First-principles data

Task: estimate the r2SCAN+rVV10 result for Fm-3m Li2O (111)/Fm-3m Rb2O (111).
Answer: work of separation 0.198 J/m², smallest cross-interface atomic separation 2.76 Å and interface dipole 0.373 eV

Task: estimate the r2SCAN+rVV10 result for P6_3/mmc Cd (0001)/I4_1/amd BaCu2O2 (100) (remark: this method failed a lab check: work of separation).
Answer: work of separation 0.915 J/m²

Q: What does r2SCAN+rVV10 with HSE06 band edges give for a R-3m PdCoO2 (01-12) contact on F-43m TiNiSn (110) (remark: this method failed a lab check: a barrier's change between two metals on one substrate)?
A: The Schottky barrier Φ_n is 0.144 eV and the Schottky barrier Φ_p is 0.451 eV.

Q: What does r2SCAN+rVV10 with HSE06 band edges give for the MgBr2/MoxW1−xSe2 (x = 0.25) vdW heterojunction (remark: this method failed a lab check: barrier for holes)?
A: The valence band offset ΔE_v (positive if lower in MgBr2) is 2.73 eV.

Task: estimate the r2SCAN+rVV10 with HSE06 band edges result for a Pnma PtGe (011) contact on Cmc2_1 Si2N2O (100) (remark: this method failed a lab check: a barrier's change between two metals on one substrate).
Answer: Schottky barrier Φ_n 4.22 eV and Schottky barrier Φ_p 2.43 eV

Task: estimate the r2SCAN+rVV10 result for Pnma Ni3B (011)/P6_3/mmc Tb (0001).
Answer: work of separation 4.29 J/m², smallest cross-interface atomic separation 2.44 Å and Φ(Ni3B) − Φ(Tb) 1.50 eV

Q: What does r2SCAN+rVV10 give for P-4m2 InGaP2(001) [zincblende (100)] on Pnma SrSnO3(010), fit 3?
A: The work of separation is 1.61 J/m², the smallest cross-interface atomic separation is 1.84 Å and the interface dipole is -0.303 eV.

Task: estimate the r2SCAN+rVV10 with HSE06 band edges result for the GaSe/MoSi2N4 vdW heterojunction.
Answer: conduction band offset ΔE_c (positive if lower in MoSi2N4) 0.253 eV

Q: What does r2SCAN+rVV10 give for F-43m BeSe(110) on Pn-3m Cu2O(110)?
A: The smallest cross-interface atomic separation is 1.52 Å.

Task: estimate the HSE06 + spin-orbit coupling result for Al0.125Ga0.875N/In0.0625Al0.9375N on GaN(0001) (remark: this method failed a lab check: barrier for holes).
Answer: valence band offset ΔE_v (positive if lower in In0.0625Al0.9375N) 0.426 eV

Q: What does r2SCAN meta-GGA give for double perovskite Sr2LuBiO6?
A: The crystallographic density D_x is 7.50 g cm⁻³, the energy relative to the most stable decomposition products is -55 meV atom⁻¹ and the cohesion energy is 5.40 eV per atom.

Q: What does r2SCAN+rVV10 with HSE06 band edges give for Pnma SrY2O4(001) on P41212 SiO2(001), fit 2?
A: The valence band offset ΔE_v (positive if lower in SiO2) is 1.18 eV and the conduction band offset ΔE_c (positive if lower in SiO2) is -1.07 eV.